Calculated properties

Ca2GeSe4 (space group Ama2) / DFT (r2SCAN) / εs 13
Mg2Hg2S3Se (space group R3m) / MACE-MPA-0 (machine-learned potential) / lowest optical phonon frequency at Γ (imaginary shown as negative) 19.48 cm^-1